First-principles data

Formula; Case; Functional; Remark; Reaction energy ΔE for taking up the ligand [eV]
m-HfO2(-111) chlorinated to 9.2 Cl per nm²; reaction Hf* + NMe3(g) → Hf(NMe3)* at a top Hf atom (originally bonded to 4 O and 3 Cl), surface unit cell of 1.31 nm²; RPBE//r2SCAN+rVV10; "not checked against measurements; includes the strain of a crowded layer; may include a rearrangement of the surface"; -2.63
amorphous AlF3; reaction AlCl2* + F* + SiCl4(g) → AlCl3* + SiFCl3(g) at a top Al atom (originally bonded to 5 F), surface unit cell of 1.39 nm²; RPBE//r2SCAN+rVV10; "not checked against measurements; a state may be metastable; one site of one small amorphous model"; 0.52
α-Al2O3(0001) slab with a fluorinated surface holding 10.2 F per nm²; reaction Al(OCH3)* + F* + Si(CH3)3(OCH3)(g) → Al(OCH3)2* + SiF(CH3)3(g) at a top Al atom (originally bonded to 3 F and 3 O), with surface reconstruction, 1.37 nm² surface cell; r2SCAN+rVV10; "not checked against measurements; the starting site has a lower form; the surface has many rebuilt forms, and lower ones may exist"; -0.68